{"compound": "amorphous InGaZnO4 with a surface OH density of 6.9 nm⁻²", "system": "surface Zn atom (bonded to 4 O; 2.5 Å below the adsorbate-free surface's top heavy atom) beside the adsorbed product of the step O-AlMe2* + H2O → O-AlMe(OH)* + CH4 (earlier: AlMe3 monomer binds at O-H and loses Me as CH4), adsorbed at a surface density of 0.86 × 10¹⁴ per cm²", "method": "PBEsol ΔSCF on r2SCAN+rVV10 geometries", "remark": "its lab check passed, but had no case like this; one small patch, and a learned potential made the glass; the surface is metastable, as it has a lower form; its calibration, in a metal, may not carry over; the product may have lower forms", "core-level Zn 2p3/2 binding energy (from the vacuum level of the adsorbate-free surface, calibrated to one measured line) [eV]": 1025.90}
{"compound": "gas-phase reaction AlMe2Cl(OMe2) → AlMe2Cl + Me2O", "method": "a collision-limit estimate on CCSD(T)//PBE0-D3(BJ)", "remark": "not checked against measurements", "log10 of an upper bound on the high-pressure rate constant in s⁻¹ (200 °C)": 7.3, "log10 of an upper bound on the high-pressure rate constant in s⁻¹ (300 °C)": 9.2, "log10 of an upper bound on the high-pressure rate constant in s⁻¹ (400 °C)": 10.5}
{"compound": "Ru (0001), bare", "system": "reaction Hf(NMe2)4 → Hf(NMe2)3* + NMe2* (Hf(NMe2)4 = tetrakis(dimethylamido)hafnium) at a full inhibitor layer of 2,2,6,6-tetramethyl-3,5-heptanedione (enol) (bound by Hthd → C11H19O2* + ½ H2; 1.9 per nm²), surface cell area 1.57 nm², p = 10 Pa", "method": "transition-state theory on optB88-vdW//r2SCAN+rVV10", "remark": "not checked against measurements; from a constrained structure, not a true saddle; with estimated vibrations", "log10 of the rate constant of the reaction from the adsorbed state in s⁻¹ (250 °C)": -39.5}
{"compound": "otherwise hydrogen-terminated Si(110) surface", "system": "reaction GeH3* + H* → GeH2* + H2(g) (elimination from an adsorbed fragment; the group's H leaves with the other site's H) at two bonded surface atoms (Si-GeH3 and Si-H), in-plane supercell area 1.25 nm²", "method": "RPBE//r2SCAN+rVV10", "remark": "not checked against measurements", "reaction energy (to the separated products, at the best site found) [eV]": 1.29}
{"compound": "amorphous In-Zn oxide (In:Zn = 5:1)", "system": "In atom (bonded to 5 O; 2.80 Å from the defect) at an O vacancy (charge 0; the missing O was bonded to 4 In; nearest metals In at 1.8 Å, In at 2.0 Å, In at 2.8 Å, In at 2.8 Å and In at 3.7 Å)", "method": "HSE06 on r2SCAN geometries", "remark": "such values missed their lab check, which had only other elements; a learned potential made the glass; the structure isn't a minimum in HSE06; it may ionize in a larger cell; includes a lasting rearrangement of the glass", "quadrupole coupling C_Q of ¹¹⁵In [MHz]": -165}
{"compound": "Mo(110), with half a layer of O in threefold hollows (2×1)", "system": "C atom (in C11H13Hf; bonded to 3 H and Hf) of reacted HfCp2Me2 (split into C11H13Hf (on O) and CH3 (on Mo)), coverage 0.89 per nm²", "method": "r2SCAN ΔSCF on r2SCAN+rVV10 geometries", "remark": "its lab check passed, but had no case like this; other products may be lower", "core-level C 1s binding energy (from the Fermi level, calibrated to one measured line) [eV]": 282.72}
{"compound": "coherently strained Ir on Au(110)", "method": "GGA-PBEsol", "remark": "the same calculation in r2SCAN+rVV10 missed its lab check on wetting; includes a change of the substrate itself; a form with a torn or sheared substrate is lower", "energy per atom to add monolayer 1 from the unstrained bulk metal (negative if it wets) [eV]": 2.07, "change in surface energy from the first monolayer, against the bulk metal [J/m²]": 2.81, "binding energy per atom of the first monolayer against free atoms (positive if bound) [eV]": 6.31, "energy per atom to bury the first monolayer under the substrate's top layer [eV]": -0.56}
{"compound": "α-Al2O3", "space_group": "R-3c", "system": "F on O's site next to interstitial H, charge +1, spin 1/2, about C1 symmetry, nucleus: O with 4 Al at 1.84 to 1.99 Å and 1 H at 2.04 Å, 2.04 Å from the atom with the most spin", "method": "r2SCAN on HSE06 geometries", "remark": "this charge is never the stable one; in a test radical the isotropic part was over 25% off the all-electron value", "isotropic ¹⁷O hyperfine coupling a [MHz]": -44.2, "axial ¹⁷O hyperfine coupling b (A∥ = a + 2b) [MHz]": -9.81}
{"compound": "EtCpH adsorbed on Si-terminated CoSi2(111)", "system": "EtCpH: 1-ethylcyclopentadiene", "method": "r2SCAN+rVV10//rev-vdW-DF2", "remark": "the same calculation in rev-vdW-DF2 missed its lab check", "adsorption energy (negative if bound) [eV]": -1.48, "formation energy (against CH4(g) and H2(g)) [eV]": 6.55}
{"compound": "gaseous MnMe(CO)3", "system": "name: tricarbonyl(methyl)manganese", "method": "ωB97M-V//ωB97X-D3(BJ)", "Mn 3d share of the extra electron's orbital in the relaxed anion [%]": 64, "C 2p share of the extra electron's orbital in the relaxed anion [%]": 16, "C 2s share of the extra electron's orbital in the relaxed anion [%]": 8, "O 2p share of the extra electron's orbital in the relaxed anion [%]": 7, "share of the extra electron's orbital in the relaxed anion that lies outside the free atoms' occupied shells [%]": 5, "root-mean-square radius of the extra electron's orbital in the relaxed anion [Å]": 1.5}
{"compound": "low quartz (O2Si)", "system": "C interstitial", "method": "DD-RSH-CAM", "distance from the C atom to its nearest neighbour, O (charge +4) [Å]": 1.25, "distance from the C atom to its nearest neighbour, O (charge +2) [Å]": 1.09, "distance from the C atom to its nearest neighbour, O (charge 0) [Å]": 1.20, "distance from the C atom to its nearest neighbour, O (charge -1) [Å]": 1.32, "distance from the C atom to its nearest neighbour, O (charge -2) [Å]": 1.41}
{"compound": "gas-phase reaction Al(iBu)3 → Al(iBu)2 + iBu", "method": "ωB97M-V//PBE0-D3(BJ)", "remark": "not checked against measurements", "bond dissociation enthalpy at 298 K [kJ/mol]": 343.8, "Gibbs energy of reaction at 298 K and 1 bar [kJ/mol]": 279, "Gibbs energy of reaction at 500 K and 1 bar [kJ/mol]": 232, "Gibbs energy of reaction at 700 K and 1 bar [kJ/mol]": 185}